Task: estimate the r2SCAN meta-GGA result for a near-interface O vacancy with 2 incorporated F atoms in an amorphous Al2O3/bixbyite In2O3(001) stack (z = 1.9 Å into amorphous Al2O3, with z = 0 at interface 1) (remark: one site in one model; includes a wider rearrangement of the stack; a lower structure may be missing; not checked against measurements).
Answer: binding energy (positive if bound) relative to 2 separate atoms of interstitial F 5.2 Å into the amorphous Al2O3 (Fermi level at the VBM of bixbyite In2O3) 1.03 eV, binding energy (positive if bound) relative to 2 separate atoms of interstitial F 5.2 Å into the amorphous Al2O3 (Fermi level at mid-gap of bixbyite In2O3) 1.03 eV and binding energy (positive if bound) relative to 2 separate atoms of interstitial F 5.2 Å into the amorphous Al2O3 (Fermi level at the CBM of bixbyite In2O3) 1.03 eV